First-principles data

GdPt4In (space group F-43m) by r2SCAN => net magnetization 1.18 μB/atom
K3Ce3MgSe8 (space group R-3m) by r2SCAN+rVV10 => net magnetization 0.07 μB/atom
CeLaLi2S4 (space group P2/m, no. 10) by r2SCAN => net magnetization 0.12 μB/atom
CeCu2Sn2 (space group P4/nmm, no. 129) by r2SCAN => net magnetization 0.00 μB/atom
AgNa3Pu2Se6 (space group C2/m, no. 12) by r2SCAN+rVV10 => net magnetization 0.00 μB/atom
NiTiV (space group P4/nmm, no. 129) by r2SCAN => net magnetization 0.00 μB/atom
Rb2IrBrCl5 (space group I4mm) by r2SCAN+rVV10 => net magnetization 0.11 μB/atom
BaCa6 (space group C2/m, no. 12) by r2SCAN => net magnetization 0.00 μB/atom